Computed values

ωB97M-V/SMD//B3LYP-D4 with no outer waters and a literature proton hydration energy run on aqueous half-reaction [Mn(OH)(H2O)5]²⁺ + e⁻ ⇌ [Mn(OH)(H2O)5]⁺ (remark: this method missed its lab check; the method's mean absolute error on like measurements is 0.49 V) finished: standard electrode potential relative to the standard hydrogen electrode (SHE) = 1.30 V
r2SCAN+rVV10 run on Hf0.5Zr0.5O2 (polar orthorhombic, No. 29) doped with Lu and Ta on 3.12% and 3.12% of the cation sites respectively, stress-free, one Hf15Zr15LuTaO64 SQS, monodomain, 1 = long axis, 3 = polarization direction with fluorite as the nonpolar reference finished: clamped-ion piezoelectric stress constant e33 = 0.64 C/m2, e33, ionic part = -2.16 C/m2, C33 (clamped-ion) = 438 GPa
r2SCAN+rVV10 run on C2H5 adsorbed on bare Cu(111), coverage 1.14 per nm², intact finished: Bader charge on the adsorbate (net, positive for electron loss) = -0.33 e, ΔΦ = -0.54 eV, absolute net spin population of the adsorbate from Hirshfeld analysis = 0.00 Bohr magnetons
r2SCAN+rVV10 run on Si(111) with hydrogen termination, reaction SiHCl3(g) + H* → SiHCl2* + HCl(g) (exchange with a surface group; the two bonds swap partners) at a surface Si atom, calculated in a cell of 1.15 square nanometers finished: change in zero-point energy from the adsorbed initial state to the transition state = -0.08 eV, zero-point correction to ETS − E(separated reactants) = -0.07 eV, ZPE(adsorbed pre-reaction complex) − ZPE(separated reactants) = 0.01 eV, change in zero-point energy from isolated reactants to isolated products = -0.05 eV
rev-vdW-DF2//r2SCAN+rVV10 run on bare W(110), reaction OMe* + H* → MeOH (ligand's removal by adsorbed hydrogen; following MeOH → OMe* + H*), 1.13 nm² cell (remark: not checked against measurements) finished: E_rxn to fully separated products = 2.35 eV, ΔEr to the adsorbed product state, prior to desorption = 1.59 eV, energy needed to release the adsorbed product into the gas phase = 0.76 eV
DD-PBE0 run on a-In-Zn-O (In:Zn = 1:2) containing an F_i defect, at a site where it rests at charge -1 as a fluoride ion, with F bonded to In at 2.23 Å, Zn at 2.32 Å, In at 2.53 Å, In at 2.56 Å, Fermi level at the conduction band minimum, against ½F2 (remark: a learned potential made the glass; not checked against measurements; one site in one model) finished: energy of formation for charge state -1 = -3.24 eV
optB88-vdW//rev-vdW-DF2 run on Pt-adsorbed PtSi(011) (Si termination, axis order b < a < c), 1.58 nm² of surface per periodic cell (remark: not checked against measurements; the surface itself rearranges; at best metastable in rev-vdW-DF2; may be far too high, as forms that rebuild the surface were set aside) finished: average formation energy per adsorbate at a coverage of 12.7 nm⁻², relative to bulk Pt = -0.12 eV
detailed balance with unit sticking on rev-vdW-DF2 run on MoO2I2 adsorbed on Si-terminated Mo5Si3(110) (remark: this method missed its lab check on binding energies) finished: log10 of the thermal desorption rate constant k_des in s⁻¹ at 200 °C = -17.3, log10 of the thermal desorption rate constant k_des in s⁻¹ at 300 °C = -11.0, log10 of the thermal desorption rate constant k_des in s⁻¹ at 400 °C = -6.7
r2SCAN-D4/SMD//B3LYP-D4 run on the aqueous cleavage of the Si-O bond of Si(OSiH3)3-OH (a cluster model of SiO2) by NH2OH (by its O), 3 further explicit waters, etchant at 1 mol/L, associative path (remark: this method missed its lab check; the change with temperature is unreliable) finished: decadic logarithm of the Eyring–Polanyi rate per bond in s⁻¹ at 80 °C with etchant at 1 mol dm⁻³ = 0.1
r²SCAN run on Ti2N (dititanium nitride) [P4_2/mnm, no. 136], Si in solid solution, chemical-potential range limited by precipitation of the pure elements or by vacancies forming spontaneously, without other compounds as competing phases (remark: not checked against measurements; a lower, disordered structure isn't counted; this route is in doubt) finished: equilibrium interstitial diffusion activation energy Q in the Ti-rich limit, measured from its lowest-energy site = 2.30 eV, equilibrium interstitial diffusion activation energy Q in the N-rich limit, measured from its lowest-energy site = 2.21 eV
rev-vdW-DF2 run on monatomic oxygen adsorbed on the (10-15) facet of Ru after adsorption of ethyl-Cp groups to an areal density of 1.8 nm⁻², 1.69 nm² of surface per periodic cell (remark: this method missed its lab check on clean surfaces; the clean surface's cell may differ in width) finished: shift in adsorption energy vs. the clean surface (positive if weaker) = -0.22 eV
RPBE//rev-vdW-DF2 run on SiBrN(CH3)2 adsorbate on the silicon-terminated (112) face of tetragonal-phase WSi2 (remark: the same calculation in rev-vdW-DF2 missed its lab check) finished: ΔEf (references: CH4(g), NH3(g), SiH4(g), HBr(g), H2(g)) = 1.10 eV
rev-vdW-DF2 run on the reaction CH3CH2CH2* → CH3CH2CH* + H* on N/Ti-terminated TiN(100) (remark: this method missed its lab check) finished: energy barrier for the surface reaction from the adsorbed initial state = 1.85 eV
rev-vdW-DF2 run on CH3N(C)CH3(a) → CH3N(C)CH2(a) + H(a) on the Rh(111) facet (remark: not checked against measurements) finished: ΔE_rxn (species adsorbed separately) = 0.36 eV
rev-vdW-DF2 run on Al(CH3CH(CH2)CH3)Br2* → Al(CH3CH(CH2)CH3)Br* + Br* on the Al-terminated γ-TiAl(110) surface (remark: this method missed its lab check; the top lies below the separated reactants or products) finished: energy barrier for the surface reaction from the adsorbed initial state = 0.10 eV, transition-state energy relative to the gas-phase reactant = -1.86 eV
HISS run on α-quartz silicon(IV) oxide [P3_221, no. 154], carbon-for-oxygen substitution (CO), spin state with total moment 1 μB for defect charge +1 and 2 μB for defect charge 0, metastable form of the defect at charge 0 (remark: one charge is never the lowest (negative U); this method missed its lab check) finished: donor level (0/+1) above Ev = 5.63 eV, donor level (0/+1) below Ec = 3.35 eV
r2SCAN + T-matrix and Boltzmann transport run on 4H-carborundum, platinum-for-silicon substitution (PtSi), polytype 4H, Si h-site, defect charge -1, spin 2S = 3, no carrier-phonon scattering, N_def = 1×10²⁰ cm⁻³, orientational average (remark: this method missed its lab check on dopants that give free carriers; the defect's scattering is probably a little low; leaves out scattering by the defect's spin or reorientation) finished: thermal conductivity (lattice part, 200 K) = 178 W m-1 K-1, thermal conductivity (lattice part, 400 K) = 111 W m-1 K-1, thermal conductivity (lattice part, 600 K) = 82.8 W m-1 K-1
B2GP-PLYP-D3(BJ)//ωB97X-D3(BJ) run on the gas-phase dissociative ionization e⁻ + CoO(OH) → Co(OH)⁺ + O + 2 e⁻ (remark: not checked against measurements) finished: thermodynamic threshold (T = 0 K) = 12.60 eV
r2SCAN+rVV10 run on vitreous HfAl2O5, reaction Al-O + NH3 → Al-NH2 + H-O of one molecule with one Al-O bond, minimum over the sampled bonds of this type (remark: this method missed its lab check on reaction energies; a learned potential made the glass; the search is unsure in glasses with a metal; includes a lasting rearrangement of the glass) finished: energy of the product minus that of the free molecule plus the empty glass = -0.12 eV
r²SCAN run on bixbyite diindium trioxide, molybdenum–oxygen complex (Mo(In)–O(i)), charge +3, C1 symmetry, local vibrational mode: the only one found about its light atoms, mainly a stretch of O-O (remark: the defect has a further local mode, which wasn't calculated) finished: normalised kinetic energy distribution (KED) weight in the mode for a neighbouring O atom 1.45 Å away from the defect's O = 0.50, mode kinetic energy fraction on the defect O = 0.48, tilt of the defect O atom's oscillation direction away from ⟨110⟩ = 9 deg
r2SCAN-D4//ωB97X-D3(BJ) run on gas-phase ion-pair formation e⁻ + ZrMeF → ZrMe⁺ + F⁻ + e⁻ (remark: not checked against measurements; a ground state's spin is unsure) finished: thermodynamic threshold (T = 0 K) = 9.67 eV
transition-state theory on optB88-vdW//r2SCAN+rVV10 (no better than guessing on published processes) run on bare Mo(110) vs. methylated amorphous SiO2 standing in for SiOCH, σ(Si-CH3) = 2.8 nm⁻², σ(OH) = 1.4 nm⁻², initial uptake of tricarbonyl(2,3-dimethylbutadiene)ruthenium with no inhibitor, precursor supplied at 10 Pa (remark: r2SCAN+rVV10 missed its lab check on sticking probabilities; first steps on ideal surfaces, not a film's selectivity; one patch of a glass that a learned potential made; the limits are for a further step that takes 1 s or no time; the slab may have a lower form; this approach missed its lab check on selectivity; uptake on Mo(110) may be too high; uptake on SiOCH may be too low) finished: lower bound on the uptake rate on Mo(110) relative to that on SiOCH at 250 °C, as log10 = 9.7, lower bound on the uptake rate on Mo(110) relative to that on SiOCH at 350 °C, as log10 = 9.2, upper limit of log10 of the uptake rate on Mo(110) over that on SiOCH at 250 °C = 11.5, upper limit of log10 of the uptake rate on Mo(110) over that on SiOCH at 350 °C = 11.7
r²SCAN run on O vacancy near the amorphous SiO2/amorphous InGaZnO4 interface, 1.3 Å into the amorphous InGaZnO4 from interface 1, total charge +1, reaction: H in the O vacancy → the vacancy + H on a nearby anion (remark: one path at one site in one model; not checked against measurements) finished: activation barrier in the forward direction = 1.40 eV
PBEsol ΔSCF on r2SCAN geometries run on baddeleyite (zirconium(IV) oxide), nitrogen interstitial defect (N(i)), charge -1, on the O site with 3 Zr at 2.05 to 2.16 Å, atom: N with 1 O at 1.49 Å and 3 Zr at 2.11 to 2.17 Å, part of the defect (remark: such values missed their lab check) finished: N 1s BE shift referenced to the nitrogen-on-oxygen defect with charge -1 = 1.99 eV
ωB97M-V//ωB97X-D3(BJ) run on gaseous Ir(MeCp)(CO)2, name: dicarbonyl(methylcyclopentadienyl)iridium finished: proportion of C 2p character in the extra electron's orbital in the optimised anion structure = 42 %, proportion of Ir 5d character in the extra electron's orbital in the optimised anion structure = 25 %, proportion of O 2p character in the extra electron's orbital in the optimised anion structure = 12 %, proportion of C 2s character in the extra electron's orbital in the optimised anion structure = 11 %, excess-electron orbital weight outside the occupied free-atom shells (relaxed anion) = 8 %, r_rms (added-electron orbital, anion at its optimized geometry) = 2.3 angstrom
LAK on r2SCAN geometries run on Hf-doped InGaZnO4 (R3m, 11.1% of Zn sites substituted, 1.4×10²¹ cm⁻³), Ga and Zn ordered into separate layers, periodic impurities in the neutral charge state, lattice vectors from r2SCAN before doping, SOC off (remark: the same calculation in HSE06 missed its lab check) finished: absorption-edge blueshift of the pristine host in the rigid-band approximation (RBA) at equivalent electron doping = 1.854 eV, rigid-band conductivity effective mass of the pure host at the same free-electron density = 0.627 mₑ, unscreened ħω_p (undoped host, rigid bands, same electron concentration) = 2.45 eV
detailed balance with unit sticking on rev-vdW-DF2 run on N2 adsorbed on Al/Rh-terminated RhAl(110) (remark: this method missed its lab check on binding energies) finished: log10 of the thermal desorption rate constant k_des in s⁻¹ at 200 °C = 9.9, log10 of the thermal desorption rate constant k_des in s⁻¹ at 300 °C = 10.8, log10 of the thermal desorption rate constant k_des in s⁻¹ at 400 °C = 11.4
G₀W₀@r2SCAN + r2SCAN relaxation energies run on polar orthorhombic hafnium(IV) oxide [Pca2_1, no. 29], gold interstitial defect (Au(i)) (remark: a lower state may be missing; spin-orbit coupling matters here, and is left out; less sure for a partly filled d or f shell; the carriers may be the host's own; an unsure finite-size correction; a charge may not be stable; the host's gap may be too narrow; not converged with the cell's size; not checked against measurements) finished: transition level (+3/+4) above Ev = 0.05 eV
HSE06 run on α-gallium mononitride, rhenium-for-gallium substitution (ReGa), total magnetic moment 2 μB for q = +2 and 1 μB for q = +1 (remark: such barriers missed their lab check, and real ones can be far lower) finished: Marcus activation energy for electron capture by the defect in charge state +2 = 0.17 eV, hole capture barrier Eb (classical, CCD, initial charge state q = +1) = 0.98 eV, Marcus barrier for hole capture in charge state +1 = 0.95 eV
r²SCAN run on nitrogen diffusing along a symmetric Σ3 (112)[1-10] tilt grain boundary in BCC molybdenum (remark: this method missed its lab check) finished: E_seg relative to the most stable bulk Mo site (negative = bound) = -1.46 eV
HSE06 ΔSCF on r2SCAN geometries run on 2H-moly disulfide, fluorine-for-sulfur substitution (FS), 2H polytype, at the measured lattice, charge -1, atom: Mo with 5 S at 2.34 to 2.40 Å and 1 F at 2.88 Å, 2.9 Å from the defect (remark: such values missed their lab check, which had only other elements) finished: binding-energy shift of the Mo 3d photoemission peak from its position in the defect-free material = -1.47 eV
LAK on r2SCAN geometries run on amorphous Ga-Zn oxide (Ga:Zn = 1:2), Zn atom (bonded to 4 O at 1.94 to 2.05 Å), defect-free, quenched sample 1 (remark: such values missed their lab check; a learned potential made the glass) finished: C_Q(⁶⁷Zn) = -14.0 MHz